compound & case & functional & remark & Ir 4f7/2 binding energy (referenced to the Fermi level, calibrated to one measured line) [eV] & Ir 4f7/2 relative binding energy (substrate line set to zero) [eV] \\
\hline
adsorbate-free Ir (111) facet & surface Ir atom (bonded to 9 Ir, and to O of the adsorbate; 0.1 Å above the adsorbate-free surface's top heavy atom; one of 4 alike) beside the adsorbed product of the step O2 → O* + O* (O2 dissociates at its O-O bond), coverage 0.98 per nm² & PBEsol ΔSCF on r2SCAN+rVV10 geometries & the product may have lower forms & 60.57 & -0.24 \\